Crystal & Symmetry & Theory & Remark & Formation enthalpy [eV atom⁻¹] \\
\hline
Co$_{2}$NiPd & P4/nmm & HSE & doubtful: it includes the strain energy of another functional's geometry & -0.12 \\
NbSb$_{2}$Si$_{2}$Zr & P4mm & PET-OMAD-S (machine-learned potential) & - & -0.60 \\
GaLiPtTi & P-43m & GGA-PBEsol & - & -0.57 \\
MgCd2ZnTe4 & R3m & r²SCAN & doubtful: it includes the strain energy of another functional's geometry & -0.67 \\
Co$_{2}$Ge$_{2}$HfNi & P-4m2 & MS1 & doubtful: it includes the strain energy of another functional's geometry & -0.13 \\
CBr2O4 & Pna21 & rMS-RPBEl & doubtful: it includes the strain energy of another functional's geometry & -0.16 \\
Sr2InAg4Ga3 & P-4m2 & PET-OMAD-S (machine-learned potential) & - & -0.32 \\
FeCo3B4 & Pm & GGA-PBEsol & - & -0.46 \\
AsBa$_{3}$Br$_{2}$Cl & P4/mmm & r²SCAN & - & -2.27 \\
PtSe$_{8}$SnTi$_{2}$ & P2/m & PET-MAD-S 1.6 (machine-learned potential) & doubtful: it includes the strain energy of another functional's geometry & -0.80 \\
WCu3 & I4/mmm & r²SCAN & - & 0.47 \\
TiCo2Ni & I-4m2 & GAM & doubtful & -0.14 \\
ordered Ge$_{0.75}$Sn$_{0.25}$C & Pm & r²SCAN & - & 0.89 \\
AsB$_{4}$N$_{2}$P & Pmm2 & rev-vdW-DF2 & - & -0.10 \\
LaAsS & Pnma & r²SCAN & doubtful: it includes the strain energy of another functional's geometry & -1.91 \\
Mo6Al2C & I4/mmm & r²SCAN & doubtful: it includes the strain energy of another functional's geometry & -0.01 \\
NaNbO$_{6}$PbSr & F-43m & HSE & - & -2.15 \\
Mo$_{3}$S$_{3}$Se$_{2}$Te & Cm & r2SCAN+D3(BJ) & - & -0.81 \\
SrBiSeS & R3m & GGA-PBEsol & - & -1.02 \\
Al$_{5}$GaNP$_{5}$ & P3m1 & GGA-PBEsol & - & -0.50 \\
S$_{2}$SeSn$_{3}$ & C2/c & GGA-PBEsol & - & -0.45 \\
As$_{4}$BIn$_{5}$P$_{2}$ & P4mm & HSE & doubtful: it includes the strain energy of another functional's geometry & 0.19 \\
Na2CaBe2F8 & R-3m & PET-MAD-S 1.6 (machine-learned potential) & - & -3.56 \\
CsRbBr2Cl4 & R-3m & LDA & - & -1.66 \\